Simulation summary

Formula	System	Functional	Remark	Electronic adsorption energy ΔE_ads, exothermic negative [eV]
HfCl4 adsorbed on α-cristobalite SiO2(101) with 4.9 OCH3 per nm²	molecularly adsorbed at 0.61 per nm²	RPA@PBEsol//r2SCAN+rVV10	not checked against measurements; distant slab atoms move, so it may depend on the cell's size	-0.81
HNMe2 adsorbed on bare Si(100), with buckled dimers (p(2×2))	molecularly adsorbed at 0.85 per nm²	RPA@PBEsol//r2SCAN+rVV10	the same calculation in CCSD(T)-corrected RPA+rSE missed its lab check	-1.86